First-principles data

When an N atom (in C10H26HfN3; bonded to H, C and Hf; accepting an H bond from O) of the adsorbed product of the step O-Hf(NEt2)3* → O-Hf(NHEt)(NEt2)2* + CH2=CH2 (earlier: Hf(NEt2)4 binds at O-H and loses NEt2 as HNEt2) on SiO₂(101) (α-cristobalite, single SiOH: 4.9 nm⁻²) (adsorbed at a surface density of 0.61 × 10¹⁴ per cm²) is calculated with HSE06 ΔSCF on r2SCAN+rVV10 geometries (remark: its lab check passed, but had no case like this; the product may have lower forms), the N 1s core-level binding energy (CLBE, from the surface's pre-adsorption vacuum level, aligned to one measured peak) is 403.13 eV.